Calculations on a single Nb adatom at a close-packed step of Ta(110) with transition-state theory on PBEsol (remark: the same calculation in r2SCAN+rVV10 missed its lab check on barriers; the prefactor is assumed, and may be tenfold off) yield an exchange-mediated step-descent rate per path, 25 °C of 430000 s⁻¹, an exchange-mediated step-descent rate per path, 100 °C of 9.4e+06 s⁻¹, an exchange-mediated step-descent rate per path, 250 °C of 3.1e+08 s⁻¹ and an exchange-mediated step-descent rate per path, 400 °C of 2.2e+09 s⁻¹.